crystal, symmetry, case, theory, remark, result
Ag3Cu4 intermetallic, "R-3m, no. 166", -, WC, -, density of states within about 0.2 eV of the Fermi energy 0.278 states/eV per atom
AgCu2GaS4, Pmn21, "(010) surface, 12.7 Å film", DFT (LDA), -, density of states within about 0.2 eV of the Fermi energy 0.737 states/eV per atom
ScPd2Ga, P63/mmc, -, hybrid DFT (HSE06), -, density of states within about 0.2 eV of the Fermi energy 0.536 states/eV per atom
CaRhCoP2, I-4m2, -, DFT (r2SCAN), -, density of states within about 0.2 eV of the Fermi energy 0.448 states/eV per atom; spin polarisation near the Fermi level 25.18 %; largest single-site spin moment (m_max) 0.949 μB
NiCu intermetallic, "C2/m, no. 12", "(0 0 1)-oriented surface, 4.2 Å film", DFT (r2SCAN), -, density of states within about 0.2 eV of the Fermi energy 0.896 states/eV per atom; largest single-site spin moment (m_max) 0.587 μB
barium strontium bismuth oxide (Ba2Sr4Bi3O2), "I4/mmm, no. 139", "(1 0 0)-oriented surface, 7.6 Å film", hybrid DFT (HSE06), -, density of states within about 0.2 eV of the Fermi energy 0.515 states/eV per atom
TiTa2Ru5Al2, P4/mmm, "(101) surface, 12.1 Å film", hybrid DFT (HSE06), -, density of states within about 0.2 eV of the Fermi energy 0.321 states/eV per atom
TaNbSi, Fmmm, "(110) surface, 6.6 Å film", DFT-PBEsol, -, density of states within about 0.2 eV of the Fermi energy 0.797 states/eV per atom
ZrNbGa intermetallic, "I4/mmm, no. 139", "(1 0 0)-oriented surface, 5.7 Å film", r²SCAN+SOC, -, density of states within about 0.2 eV of the Fermi energy 1.192 states/eV per atom
FePt3Ni4 intermetallic, "Immm, no. 71", -, DFT-PBEsol, -, density of states within about 0.2 eV of the Fermi energy 1.091 states/eV per atom; spin polarisation near the Fermi level -56.32 %; Hill-averaged shear modulus GH 103.0 GPa; polycrystalline Young's modulus (Hill) 270.4 GPa; largest single-site spin moment (m_max) 3.071 μB; VRH Poisson's ratio 0.312
hafnium tantalum carbide (HfTaC2), "P4/nmm, no. 129", "(1 0 0)-oriented surface, 9.6 Å film", DFT (r2SCAN), -, density of states within about 0.2 eV of the Fermi energy 0.340 states/eV per atom
RuNi2Cu2, R-3m, -, DFT (r2SCAN), -, density of states within about 0.2 eV of the Fermi energy 0.808 states/eV per atom
Mg6AgAl, I4/mmm, "(100) surface, 11.2 Å film", SG4, -, density of states within about 0.2 eV of the Fermi energy 0.424 states/eV per atom
AgIn5, -, "(010) film, about 13 Å thick, with Cd for the outermost In", optB88-vdW, doubtful, density of states within about 0.2 eV of the Fermi energy 0.393 states/eV per atom
TaNb3Mo intermetallic, "P-1, no. 2", -, DFT-PBEsol, -, density of states within about 0.2 eV of the Fermi energy 1.127 states/eV per atom; Hill-averaged shear modulus GH 47.93 GPa; polycrystalline Young's modulus (Hill) 133.3 GPa; VRH Poisson's ratio 0.390; polycrystalline P-wave velocity 4.963 km s⁻¹; S-wave velocity of the polycrystalline material 2.105 km s⁻¹
RbMnSe2, I-4m2, "(100) surface, 7.9 Å film", DFT (r2SCAN), -, density of states within about 0.2 eV of the Fermi energy 0.480 states/eV per atom; spin polarisation near the Fermi level 98.61 %; largest single-site spin moment (m_max) 4.092 μB
TiV2C2, R-3m, "(11-20) surface, 5.9 Å film", HSE03, -, density of states within about 0.2 eV of the Fermi energy 0.384 states/eV per atom
Sc4Pd2AgIn, R-3m, "(10-10) surface, 4.1 Å film", DFT-PBEsol, -, density of states within about 0.2 eV of the Fermi energy 1.170 states/eV per atom
WIr2Al intermetallic, -, "(110) surface slab, about 10 Å thick", DFT (LDA), -, density of states within about 0.2 eV of the Fermi energy 0.657 states/eV per atom
hafnium chromium nitride (Hf2CrN3), "I4/mmm, no. 139", "(0 0 1)-oriented surface, 13.1 Å film", MS-B86bl, -, density of states within about 0.2 eV of the Fermi energy 0.318 states/eV per atom; spin polarisation near the Fermi level 11.52 %; largest single-site spin moment (m_max) 2.872 μB
Co2NiCu intermetallic, "P3m1, no. 156", "(11-20)-oriented surface, 6.2 Å film", DFT-PBEsol, -, density of states within about 0.2 eV of the Fermi energy 1.005 states/eV per atom; spin polarisation near the Fermi level -67.38 %; largest single-site spin moment (m_max) 1.912 μB
cobalt chromium phosphide (CoCrP2), "P2_1/m, no. 11", "(0 0 1)-oriented surface, 11.6 Å film", hybrid DFT (HSE06), -, density of states within about 0.2 eV of the Fermi energy 0.468 states/eV per atom
MoRh4Pt4 intermetallic, "I4/mmm, no. 139", "(1 0 0)-oriented surface, 16.3 Å film", r²SCAN+SOC, -, density of states within about 0.2 eV of the Fermi energy 1.155 states/eV per atom
ScPdAuZn, F-43m, -, DFT (r2SCAN), -, density of states within about 0.2 eV of the Fermi energy 0.446 states/eV per atom; Fermi-surface average of vF 7.358 10⁵ m/s
SrSc4Zn5 intermetallic, "P4/mmm, no. 123", -, vdW-DF3-opt1, -, density of states within about 0.2 eV of the Fermi energy 0.848 states/eV per atom
VRu intermetallic, -, "(110) surface slab, about 13 Å thick, with Pt for the outermost Ru", HISS, -, density of states within about 0.2 eV of the Fermi energy 0.508 states/eV per atom
CaYZn4 intermetallic, "Immm, no. 71", "(1 0 0)-oriented surface, 8.8 Å film", DFT-PBEsol, -, density of states within about 0.2 eV of the Fermi energy 0.856 states/eV per atom
Sc2Zr2Ag intermetallic, "I4/mmm, no. 139", -, DFT (LDA), -, density of states within about 0.2 eV of the Fermi energy 1.252 states/eV per atom
FeIrPt6 intermetallic, "I4/mmm, no. 139", "(1 0 0)-oriented surface, 7.7 Å film", DFT-PBEsol, -, density of states within about 0.2 eV of the Fermi energy 1.164 states/eV per atom; spin polarisation near the Fermi level 13.06 %; largest single-site spin moment (m_max) 3.261 μB
Sc5RuPd4 intermetallic, "P4/mmm, no. 123", "(1 1 0)-oriented surface, 6.9 Å film", HSE03, doubtful, density of states within about 0.2 eV of the Fermi energy 0.606 states/eV per atom
molybdenum chromium carbide (Mo3CrC4), "Imm2, no. 44", "(1 0 0)-oriented surface, 5.7 Å film", DFT-PBEsol, -, density of states within about 0.2 eV of the Fermi energy 0.602 states/eV per atom
PuRh3, Pm-3m, -, DFT (r2SCAN), -, density of states within about 0.2 eV of the Fermi energy 2.516 states/eV per atom; Fermi-surface average of vF 1.727 10⁵ m/s